Calculated properties

formula, space group, case, expt., theory, remark, result
matlockite-type PbFI, -, -, -, RS-DDH, -, theoretical band gap Eg 3.55 eV
Rb2NaAgTiSe4, "C222, #21", external pressure of 2 GPa, -, HSE06, -, theoretical Eg (direct) 2.238 eV
Cd2HgSSe2, "Cmc2_1, #36", -, -, PET-MAD-S 1.6 (machine-learned potential), -, B0 51 GPa
B3As2Sb, "I-4m2, #119", "+4.5% shear, axes [001] and [110]", -, PBEsol, -, theoretical band gap Eg 0.47 eV
intermetallic ScZrRuIr, "F-43m, #216", -, -, HSE06, -, Hill-averaged Poisson ratio 0.273; longitudinal sound velocity vl (polycrystalline) 5.581 km s⁻¹; polycrystalline transverse sound velocity 3.121 km s⁻¹; θD from elastic constants 403.3 K
Al5InAs6 (aluminum indium arsenide), "P-31m, #162", "ε_[1-100] = -2%, uniaxial", -, HSE03, -, theoretical band gap Eg 0.00 eV
CuHf2Sb3 (copper hafnium antimonide), "P-4m2, #115", -, -, HSE06, doubtful: it includes the strain energy of another functional's geometry, formation energy -0.46 eV/atom
La2Br4ICl, "Amm2, #38", -, -, r2SCAN, -, conduction-band effective mass 1.76 m_0
intermetallic TbSc4, "Fmmm, #69", -, -, PBEsol, -, density of states within about 0.4 eV of the Fermi energy 2.621 states/eV per atom; max. atomic spin moment ms 6.062 Bohr magnetons
In3B2AsSb4, "R3m, #160", -, -, optB88-vdW, -, cell volume per atom 28.1 Å³/atom
SrCuF4 (strontium copper fluoride), "I4/mcm, #140", -, -, r2SCAN, -, maximum zone-centre phonon frequency ω_max of the modelled cell 498.1 1/cm; max. atomic spin moment ms 0.774 Bohr magnetons
Na3TeH, Pm-3m, -, -, PBEsol, -, theoretical Eg (direct) 2.859 eV
GaAsS4, "I-4, #82", -, -, PBEsol, -, formation energy -0.27 eV/atom
SrO, P63/mmc, started as P63/mmc, "SrO (NaCl type, Fm-3m): smallest direct gap = 5.79 eV (single crystal, 2 K, direct gap at X point)", HSE06, -, theoretical Eg (direct) 4.009 eV
intermetallic Ca2Co3Cu, "R-3m, #166", in the Ca2Co3Au lattice, -, MACE-MPA-0 (machine-learned potential), -, lowest zone-center optical phonon frequency (negative if imaginary) 55.29 1/cm
intermetallic Au2InZn3, "P-4m2, #115", -, -, PBEsol, -, aggregate Young's modulus Y (VRH) 12.62 GPa; Hill-averaged Poisson ratio 0.477
HfRh4Zn2Si (hafnium rhodium zinc silicide), "P4/mmm, #123", -, -, TM, -, cell volume per atom 13.8 Å³/atom
Zn4S3Te, "Amm2, #38", -, -, HSE06, -, cell volume per atom 22.1 Å³/atom
Ta2MoWC3 (tantalum molybdenum tungsten carbide), "R3m, #160", -, -, r2SCAN, -, electron-phonon resistivity at 300 K 74.0 uOhm cm
LaTi2Si2N, "I4/mmm, #139", in the LaRu2Si2N lattice, -, HSE06, -, density of states within about 0.2 eV of the Fermi energy 0.674 states/eV per atom
Ba2CaAl2As4, C2/m, -, -, HLE17, -, direction-averaged hole mass mh (harmonic mean) 0.816 m_0
Cd3Zn3O2Te4, "Cm, #8", -, -, r2SCAN+D3(BJ), doubtful: it includes the strain energy of another functional's geometry, formation energy -0.57 eV/atom
intermetallic CuSnBi, "F-43m, #216", -, -, PBEsol, -, formation energy 0.07 eV/atom
HfAu4, I4/m, -, -, MS1, -, cell volume per atom 17.2 Å³/atom